Calculated properties

HSE06 on r2SCAN geometries gives a Zn atom (bonded to 5 O at 1.98 to 2.34 Å) in non-crystalline InGaZnO4 formed by cooling at 270 kelvin per picosecond (quenched, defect-free, sample ID 5) (remark: such values missed their lab check; a learned potential made the glass) a ⁶⁷Zn quadrupolar coupling constant C_Q of -23.4 MHz.